First-principles data

Formula	System	Functional	Remark	Mean electron affinity χ of the two faces, referenced to the bulk conduction band minimum [eV]
a free-standing (-111) film of 5 cation layers cut from monoclinic (P21/c) ZrO2	with 1 HCl taken up on each face per 44 Å² cell	r2SCAN+rVV10	not checked against measurements; sensitive to the arrangement of H; the k-mesh can miss a band edge	3.21
unsupported 6-cation-layer HfO2 (100) slab cleaved from the antipolar Pbca phase	indices based on a 10.0 × 5.2 × 5.0 Å unit cell, F substituted for 1 O per 26 Å² on each face, 2 F per O removed	one-shot HSE06 on r2SCAN+rVV10 orbitals and geometries	not checked against measurements; the k-mesh can miss a band edge	3.79